Simulation summary

Calculations on the reaction AsH3(g) → AsH2* + H* (dissociative adsorption) at two neighbouring rebonded atoms at a step's foot (bare Si and bare Si) on clean Si(001)-(2×1) with rebonded SB steps (surface supercell of 4.73 nm²) with HSE06-D3(BJ)//r²SCAN+rVV10 (remark: r2SCAN+rVV10 missed its lab check on barriers; the steps were kept buckled, though a level form with spins is lower in some methods) yield an E_a (relative to the adsorbed state) of 0.15 eV and a transition-state energy relative to the separated reactants of -0.44 eV.